DFT results

r2SCAN meta-GGA predicts that M-type yttrium tantalate has a minimum distance from Ta to any other atom of 1.867 Å.